First-principles data

At the r²SCAN level, orthorhombic NdZn3 in Pnma shows a bulk modulus of 70 GPa.

At the r²SCAN level, monoclinic Ba2PdPt in P2_1/m shows a field gradient Vzz (Pd) of 8.15 ×10²¹ V/m², a field gradient's asymmetry (Pd) of 0.61, a quadrupole coupling size (Pd) of 130 MHz and a highest NQR line (Pd) of 36.7 MHz.

According to r²SCAN, tetragonal BaCu2GaSn in P4/nmm has a quadrupole coupling size (Ga) of 9.63 MHz, a highest NQR line (Ga) of 4.82 MHz, a field gradient Vzz (Sn) of -19.3 ×10²¹ V/m² and a field gradient's asymmetry (Sn) of 0.00.

According to r²SCAN+U, AlCrO3 in R-3 has a magnetic moment of 0.0 μB/atom.

According to r²SCAN, La2Au4SnBi in P-3m1 has a bulk modulus of 81 GPa.

At the r²SCAN+rVV10 level, rhombohedral ZnSnBiSb in R3m shows an interband ε2 (3 eV) of 20 and an interband ε2 (5 eV) of 7.3.

At the r²SCAN+rVV10 level, anticotunnite Cs2S shows a formation energy of -1.3 eV/atom. When Cs2S (Pnma) is measured, the formation enthalpy is -360 kJ/mol, or -1.24 eV/atom (298 K).

At the r²SCAN level, orthorhombic Zr6CoPt2 in Amm2 shows a colour CIELAB (L*) of 80, a colour CIELAB (a*) of -1, a colour CIELAB (b*) of 2 and a colour CIELAB (C*) of 3.

According to r²SCAN, monoclinic Nb3W4Mo4 in C2/m has a states at the Fermi level of 0.44 per eV per atom.

According to r²SCAN, PtRuO4 in P21/c has a Neel temperature of 295 K, a mean field temperature of 403 K, a Curie Weiss temperature of -326 K, a magnon bandwidth of 141 meV, a fastest magnon speed of 56 km/s and a slowest magnon speed of 37 km/s.

According to r²SCAN, Sc3In2Al in P4/mmm has a bulk modulus of 75 GPa.

At the r²SCAN level, tetragonal Mg2Rh4GaGe in P4/mmm shows an elastic constant (C11) of 306 GPa, an elastic constant (C12) of 114 GPa, an elastic constant (C13) of 119 GPa, an elastic constant (C33) of 299 GPa, an elastic constant (C44) of 94.6 GPa and an elastic constant (C66) of 90.6 GPa.